| formula | system | method | remark | lattice thermal conductivity at 300 K for a defect concentration of 1 × 10¹⁷ cm⁻³ [W m-1 K-1] | 300 K lattice thermal conductivity at a defect density of 1E18 cm-3 [W m-1 K-1] | phonon contribution to the thermal conductivity at 300 K with 1 × 10¹⁹ defects per cm³ [W m-1 K-1] | k_ph (300 K, defect conc. 1e20 cm⁻³) [W m-1 K-1] | κ_L at 300 K with 1 × 10²¹ defects/cm³ [W m-1 K-1] |
|---|---|---|---|---|---|---|---|---|
| 3C-carborundum | substitutional Ti on the Si site, electrically neutral | HSE06 (partly with r2SCAN force constants) + T-matrix and Boltzmann transport | the same calculation in r2SCAN missed its lab check; may not be converged in the phonon mesh; from a small supercell, whose images affect the defect strongly | 540 | 530 | 463 | 291 | 133 |